[HSE06] ordered Sr3Al0.5In0.5O [#225] (remark: doubtful: it includes the strain energy of another functional's geometry): mixing enthalpy with respect to Pm-3m Sr3InO and Pm-3m Sr3AlO = -0.144 meV atom⁻¹